[r2SCAN meta-GGA] BiAuZr6 (Pm-3): N(EF) = 0.62 per eV per atom
[r²SCAN+rVV10] Pt2Ba4Br (R-3m): N(EF) = 0.44 per eV per atom
[r2SCAN meta-GGA] Co3RuIr12 (P4/mmm): N(EF) = 0.81 per eV per atom
[r2SCAN meta-GGA] Bi3Ba5O11 (Amm2): N(EF) = 0.027 per eV per atom
[r2SCAN meta-GGA] Ba2SrCaAu (P4/mmm): N(EF) = 0.76 per eV per atom
[r2SCAN meta-GGA] AlHf2N MAX phase: N(EF) = 0.32 per eV per atom
[r2SCAN meta-GGA] Co4UB4 (P4_2/nmc): N(EF) = 0.41 per eV per atom
[r2SCAN meta-GGA] Pd12VTi3 (P4/mmm): N(EF) = 0.20 per eV per atom
[r2SCAN meta-GGA] Ir2NiMg8 (C2/m): N(EF) = 0.46 per eV per atom
[r2SCAN meta-GGA] AlPd2Y (R-3m): N(EF) = 0.50 per eV per atom
[r2SCAN meta-GGA] CaRh2Al9 (I41/amd): N(EF) = 0.37 per eV per atom
[r2SCAN meta-GGA] ScHfInGa (P4mm): N(EF) = 0.68 per eV per atom
[r2SCAN meta-GGA] Al2Pt2PdLa (P-3m1): N(EF) = 0.45 per eV per atom
[r2SCAN meta-GGA] TiZrSi2 (P2_1/m): N(EF) = 0.24 per eV per atom
[r2SCAN meta-GGA] Nb2Mn3Pd (Ama2): N(EF) = 1.00 per eV per atom
[r2SCAN meta-GGA] Pt5Ge2 (P4/mmm): N(EF) = 0.13 per eV per atom